Formula & Space group & Theory & Remark & Energy of formation [eV per atom] \\
\hline
IrNiSi & P4/nmm & TPSS & doubtful: it includes the strain energy of another functional's geometry & -0.52 \\
ScRh4Ga3 & Pmmm & SCAN & doubtful: it includes the strain energy of another functional's geometry & -0.86 \\
Zr3TeS5 & P31m & DFT (LDA) & doubtful: it includes the strain energy of another functional's geometry & -1.54 \\
HfTaV2Ge2 & P4mm & DFT-PBEsol & - & -0.56 \\
RbKHgSb & F-43m & DFT-PBEsol & - & -0.25 \\
CsLiZrF6 & P-31c & DFT-PBEsol & - & -3.43 \\
Sr2TiBiS6 & R-3 & DFT-PBEsol & - & -1.22 \\
TiTaFeIr & F-43m & MACE-MPA-0 (machine-learned potential) & - & -0.47 \\